DFT results

| formula | system | functional | Q_Bader(Zn), mean [e] | Q_Bader(Al), mean [e] | Q_Bader(O), mean [e] |
|---|---|---|---|---|---|
| rs-ZnO with 8.33% Al and 4.17% charge-compensating vacancies on the cation sites | stress-free, one quasi-random Zn42Al4O48 cell | r²SCAN+rVV10 | 1.34 | 2.58 | -1.39 |